Computed values

Fr2NaHgF6 (Fm-3m)
functional: DFT-r2SCAN
bare Drude plasma energy: 0.67 eV
lowest bulk plasmon energy: 0.57 eV
width of the transparent region above the plasmon frequency: 1.21 eV
α_s (opaque sample): 89 %
visible light transmittance of a 10 nm film: 88 %
mean interband ε″ (800–2500 nm): 0.23